First-principles data

With HSE06 + SOC, we obtain for the Al$_x$Ga$_{1-x}$N (x = 0.5625)–In$_x$Al$_{1-x}$N (x = 0.1875) heterointerface, pseudomorphic on GaN(10$\bar{1}$0) (remark: the electron barrier from the first layer into the second missed its lab check) a computed energy gap of the second layer of 3.803 eV.